First-principles data

r2SCAN+SOC run on TaMo₂CN₂ (space group P6̄m2, hexagonal) finished: density of states N(E) averaged over approximately E_F ± 0.4 eV = 0.296 states/eV per atom
MGGAC run on SrIr2SnSb (space group P4/nmm), As substituting for Sn, 12.5% As finished: density of states N(E) averaged over approximately E_F ± 0.4 eV = 0.533 states/eV per atom
optB86b-vdW run on beta-nickel monoaluminide finished: density of states N(E) averaged over approximately E_F ± 0.4 eV = 0.439 states/eV per atom
DFT-PBEsol run on Co₁₁Pd₃ (space group P3m1, trigonal), Zn_{Co} (site 9 of 11), Zn doping level: 9.09% finished: density of states N(E) averaged over approximately E_F ± 0.4 eV = 0.899 states/eV per atom, spin polarization around the Fermi energy = -52.82 %, net μ_spin per cell = 17.11 μB, largest atomic spin magnetic moment = 1.790 μB
optB86b-vdW run on Mg2FeO4 (space group I41/amd) finished: density of states N(E) averaged over approximately E_F ± 0.4 eV = 0.399 states/eV per atom, spin polarization around the Fermi energy = 99.63 %, largest atomic spin magnetic moment = 3.169 μB
HSE12s run on Zr₄MoIn₃ (space group P4/mmm, tetragonal), neutral V_{In} (12-fold site), supercell size: 32 atoms finished: density of states N(E) averaged over approximately E_F ± 0.4 eV = 0.500 states/eV per atom
hybrid DFT (HSE06) run on TaPd₉Sb₂ (space group P4/mmm, tetragonal), neutral Ta_{Pd} (site 4 of 4), supercell size: 24 atoms finished: density of states N(E) averaged over approximately E_F ± 0.4 eV = 0.382 states/eV per atom
hybrid DFT (HSE06) run on Rb₂Sc₂Bi₂Se (space group I4/mmm, tetragonal) finished: density of states N(E) averaged over approximately E_F ± 0.4 eV = 0.181 states/eV per atom
HSEsol run on discandium carbide (Sc₂C) (space group P3̄m1, trigonal), Au_{Sc}, 1 out of 18 finished: density of states N(E) averaged over approximately E_F ± 0.4 eV = 0.452 states/eV per atom
DFT-PBEsol run on La2NiCuGe2 (space group P-6m2) finished: density of states N(E) averaged over approximately E_F ± 0.4 eV = 0.740 states/eV per atom
DFT-PBEsol run on WPd₆Zn (space group P4/mmm, tetragonal), Fe_{Pd} (next to 8 Pd, 2 W and 2 Zn), 1 out of 24 finished: density of states N(E) averaged over approximately E_F ± 0.4 eV = 0.486 states/eV per atom, spin polarization around the Fermi energy = -16.92 %, net μ_spin per cell = 0.753 μB, largest atomic spin magnetic moment = 1.780 μB
hybrid DFT (HSE06) run on MgYAu₂Zn₂ (space group P3̄m1, trigonal), Cd_{Zn}, 1 out of 12 finished: density of states N(E) averaged over approximately E_F ± 0.4 eV = 0.370 states/eV per atom
r2SCAN-L run on Ba₂Bi (space group I4/mmm, tetragonal) finished: density of states N(E) averaged over approximately E_F ± 0.4 eV = 0.553 states/eV per atom
TM run on rutile VO2 (space group P42/mnm), Si substituting for O, 25% Si finished: density of states N(E) averaged over approximately E_F ± 0.4 eV = 0.485 states/eV per atom, spin polarization around the Fermi energy = 32.65 %, net μ_spin per cell = 1.922 μB, largest atomic spin magnetic moment = 1.287 μB
DFT-PBEsol run on Fe₆SnSi (space group P4/mmm, tetragonal), Mn_{Fe} (8-fold site), 1 out of 24 finished: density of states N(E) averaged over approximately E_F ± 0.4 eV = 0.928 states/eV per atom, spin polarization around the Fermi energy = -7.57 %, net μ_spin per cell = 42.13 μB, largest atomic spin magnetic moment = 2.663 μB
PBEsol+D3(BJ) run on Ga₃AlN₂As₂ (space group P3m1, trigonal), Si_{As} (next to 1 Al and 3 Ga), 1 out of 8 finished: density of states N(E) averaged over approximately E_F ± 0.4 eV = 0.151 states/eV per atom
r2SCAN+SOC run on La₂IrGe₃ (space group P6/mmm, hexagonal), Hf_{La} (next to 12 Ge), 1 out of 8 finished: density of states N(E) averaged over approximately E_F ± 0.4 eV = 0.389 states/eV per atom
LAK run on ScSbS (space group P4/nmm, tetragonal) (remark: doubtful) finished: density of states N(E) averaged over approximately E_F ± 0.4 eV = 0.052 states/eV per atom
DFT (r2SCAN) run on La₃Ru (space group Pnma, orthorhombic), Co_{Ru}, 1 out of 8 finished: density of states N(E) averaged over approximately E_F ± 0.4 eV = 1.058 states/eV per atom
HSE12 run on CaIn₂Bi (space group P4/mmm, tetragonal) finished: density of states N(E) averaged over approximately E_F ± 0.4 eV = 0.368 states/eV per atom
optB88-vdW run on Pt₉ZnSn₂ (space group P4/mmm, tetragonal), Pb_{Sn}, 1 out of 8 finished: density of states N(E) averaged over approximately E_F ± 0.4 eV = 0.544 states/eV per atom
HSE12s run on Fe₂PtPdSi₂ (space group P4mm, tetragonal), Zn_{Fe}, 1 out of 8 finished: density of states N(E) averaged over approximately E_F ± 0.4 eV = 0.281 states/eV per atom, spin polarization around the Fermi energy = -5.12 %, net μ_spin per cell = 20.83 μB, largest atomic spin magnetic moment = 3.381 μB
DFT (r2SCAN) run on La3Pt4Ge2 (space group C2/m), neutral La vacancy (site 2 of 2), 27-atom cell finished: density of states N(E) averaged over approximately E_F ± 0.4 eV = 0.632 states/eV per atom
hybrid DFT (HSE06) run on AgCu₂Al₄ (space group R3̄m, rhombohedral) finished: density of states N(E) averaged over approximately E_F ± 0.4 eV = 0.238 states/eV per atom
DFT-PBEsol run on CaGeN (space group P4/nmm, tetragonal), neutral Ge_{Ca}, supercell size: 24 atoms finished: density of states N(E) averaged over approximately E_F ± 0.4 eV = 0.164 states/eV per atom
optB88-vdW run on Zr2TaC2N (space group P3m1) finished: density of states N(E) averaged over approximately E_F ± 0.4 eV = 0.286 states/eV per atom
r2SCAN+SOC run on La₂RuPd (space group Fm3̄m, cubic), neutral V_{Ru}, supercell size: 32 atoms finished: density of states N(E) averaged over approximately E_F ± 0.4 eV = 0.548 states/eV per atom
r2SCAN+rVV10 run on NbWCr₂ (space group P4/mmm, tetragonal), neutral V_{Nb}, supercell size: 32 atoms finished: density of states N(E) averaged over approximately E_F ± 0.4 eV = 0.815 states/eV per atom
DFT (r2SCAN) run on Ag₅Al₄ (space group I4/mmm, tetragonal) finished: density of states N(E) averaged over approximately E_F ± 0.4 eV = 0.321 states/eV per atom
SG4 run on SnSi₃C (space group Imm2, orthorhombic) finished: density of states N(E) averaged over approximately E_F ± 0.4 eV = 0.135 states/eV per atom
AM05 run on Fe₆Ga₂B (space group P31m, trigonal), neutral Fe_{Ga}, supercell size: 27 atoms finished: density of states N(E) averaged over approximately E_F ± 0.4 eV = 0.776 states/eV per atom, spin polarization around the Fermi energy = -37.34 %, net μ_spin per cell = 42.89 μB, largest atomic spin magnetic moment = 2.533 μB
DFT (r2SCAN) run on hcp ruthenium, neutral V_{Ru}, supercell size: 36 atoms finished: density of states N(E) averaged over approximately E_F ± 0.4 eV = 0.825 states/eV per atom